DFT results

AsAuKRb (space group Amm2) by WC (remark: doubtful: it includes the strain energy of another functional's geometry) -> ΔEf -0.47 eV/atom
In2N4SnZn (space group I-42m) by LDA -> ΔEf -0.34 eV/atom